Be2B2PN5 in C2
functional: HSE
computed VBM–CBM gap: 4.9 eV

NaH in P63/mmc
functional: HSE
computed VBM–CBM gap: 4.4 eV

SrAgHfTaO6 in P21
functional: r²SCAN
computed VBM–CBM gap: 3.5 eV

VTc4Si3 in I4/mcm
functional: r²SCAN
computed VBM–CBM gap: 0.0 eV